Simulation summary

IrCo₃ (Cmc2₁, No. 36), -0.8% isotropic strain within the (001) plane by PBE => density of states within about 0.2 eV of the Fermi energy 1.159 states/eV per atom, spin polarization near the Fermi level -14.94 %, largest local spin magnetic moment μ_spin 1.706 μ_B, strain energy per atom 2.398 meV per atom, mean biaxial stress (tension positive) -3.548 GPa
Co₃Ni₂Cu (P3̄m1, No. 164) by rev-vdW-DF2 => density of states within about 0.2 eV of the Fermi energy 1.092 states/eV per atom, spin polarization near the Fermi level -69.00 %, largest local spin magnetic moment μ_spin 1.640 μ_B